Computed values

Calculations on monoclinic Ga7AlP3As5 [Cm, #8] with HSE06@PBE yield a calculated E_gap of 1.50 eV.
With WC, we obtain for monoclinic hafnium zirconate [Pc, #7] a calculated E_gap of 3.95 eV.
With HSE, we obtain for LiCu3O2 [R-3m] a calculated E_gap of 2.65 eV.
With HSE06@PBE, we obtain for SnGe6Si3 [Cm] a calculated E_gap of 0.69 eV.
When BaTiO3 (tetragonal, P4mm) at ambient pressure is measured, the band gap is 3.3 eV. With GW (G0W0@PBE), we obtain for orthorhombic perovskite barium metatitanate (at 10 GPa) a calculated E_gap of 3.22 eV.
With HSE06@PBE, we obtain for monoclinic InNbO2S2 [P2_1, #4] (+1.6% biaxial strain in the (001) plane) a calculated E_gap of 2.76 eV.
With GGA-PBEsol, we obtain for monoclinic Cd3Hg2S2Te3 [Cm, #8] a calculated E_gap of 0.00 eV.
With GLLB-SC, we obtain for monoclinic ZnAl2ZrN4 [Pm, #6] (at 3 GPa) a calculated E_gap of 4.21 eV.
Calculations on CoNi3GeSi3 [Pm] (at 3 GPa) with PW91 yield a calculated E_gap of 0.00 eV.
With HSE, we obtain for cubic SnZrO3 [Pm-3m, #221] a calculated E_gap of 2.68 eV.
When TiS2 (P-3m1) at ambient pressure is measured, the band gap is 0.2 eV (approximate, degenerate semiconductor). Calculations on c-titanium disulphide (at 6 GPa) with LDA yield a calculated E_gap of 0.00 eV.
Calculations on NbReS2Se2 [P-6m2] (-1.5% biaxial strain in the (0001) plane) with r2SCAN+D3(BJ) yield a calculated E_gap of 0.00 eV.